First-principles data

gas-phase reaction HfF → Hf + F / PBE0-D3(BJ) (remark: spin-orbit coupling is treated only roughly) / Hf-L bond length in the reactant (L = leaving ligand, bound through F) 1.850 angstrom / total Wiberg-Mayer bond order to the dissociating ligand 1.03 / k_rel (relaxed force constant) of the bond undergoing dissociation 472 N/m / sum of Bader atomic charges over the leaving ligand in the reactant -0.72 e / electronic bond dissociation energy without fragment relaxation 656 kJ/mol
gas-phase reaction HfF2Cl2 → HfFCl2 + F / PBE0-D3(BJ) / Hf-L bond length in the reactant (L = leaving ligand, bound through F) 1.876 angstrom / total Wiberg-Mayer bond order to the dissociating ligand 0.88 / k_rel (relaxed force constant) of the bond undergoing dissociation 447 N/m / sum of Bader atomic charges over the leaving ligand in the reactant -0.69 e / electronic bond dissociation energy without fragment relaxation 675 kJ/mol
the gas-phase reaction HfF2(OH)2 → HfF(OH)2 + F / PBE0-D3(BJ) / Hf-L bond length in the reactant (L = leaving ligand, bound through F) 1.904 angstrom / total Wiberg-Mayer bond order to the dissociating ligand 0.80 / k_rel (relaxed force constant) of the bond undergoing dissociation 401 N/m / sum of Bader atomic charges over the leaving ligand in the reactant -0.72 e / electronic bond dissociation energy without fragment relaxation 673 kJ/mol